{"formula": "Co₃PdB₂", "sg": "Fmm2", "case": "+3% [001] uniaxial strain", "xc": "LDA", "net magnetization [μ_B/atom]": 0.36}
{"formula": "RuFeAl₂", "sg": "P4/mmm", "case": "6 GPa", "xc": "r2SCAN", "remark": "doubtful", "net magnetization [μ_B/atom]": 0.44}
{"formula": "Li3BiCo2O6", "sg": "C2/m", "xc": "r2SCAN", "net magnetization [μ_B/atom]": 0.00}
{"formula": "LaBiFe₂O₆", "sg": "R32", "case": "(0001) in-plane biaxial strain of -2.4%, no out-of-plane cell relaxation", "xc": "PBEsol", "net magnetization [μ_B/atom]": 0.53}
{"formula": "V₂AgO₄", "sg": "I4₁/amd", "case": "ferromagnetic", "xc": "PBE", "net magnetization [μ_B/atom]": 0.43}
{"formula": "BaTi₂Sb₂S", "sg": "P4/mmm", "xc": "PBEsol", "net magnetization [μ_B/atom]": 0.28}
{"formula": "CsCeO₂", "sg": "P4/mmm", "xc": "r2SCAN", "remark": "doubtful: the run may have ended in a false, metastable or unconverged electronic or spin state", "net magnetization [μ_B/atom]": 0.07}
{"formula": "TbIrSi₂", "sg": "Immm", "case": "-3% [100] uniaxial strain", "xc": "PBE", "net magnetization [μ_B/atom]": 1.50}
{"formula": "HfMoCl₆", "sg": "P312", "case": "3 GPa", "xc": "r2SCAN", "net magnetization [μ_B/atom]": 0.25}
{"formula": "NaGdSSe", "sg": "R3m", "case": "+3% biaxial strain in the (0001) plane", "xc": "r2SCAN", "net magnetization [μ_B/atom]": 1.75}
{"formula": "MnPS₃", "sg": "C2/m", "case": "(001) in-plane biaxial strain of +2.4%, no out-of-plane cell relaxation", "xc": "HSE06", "net magnetization [μ_B/atom]": 0.00}
{"formula": "CsCl-type MnPd", "case": "(001)-plane biaxial strain: +0.5%", "xc": "PBEsol", "net magnetization [μ_B/atom]": 0.00}
{"formula": "WTi₃O₈", "sg": "C2/m", "case": "(010)-plane biaxial strain: +1.5%", "xc": "LDA", "net magnetization [μ_B/atom]": 0.00}
{"formula": "RuWO5", "sg": "I4mm", "case": "at 1.5 GPa", "xc": "PBEsol", "net magnetization [μ_B/atom]": 0.11}
{"formula": "Fe₂Co₃Ni₃", "sg": "Pmmm", "case": "(001)-plane biaxial strain: +3%", "xc": "PBE", "net magnetization [μ_B/atom]": 1.54}
{"formula": "Sr₂FeGaO₅", "sg": "Fmmm", "xc": "PBE+U", "net magnetization [μ_B/atom]": 0.00}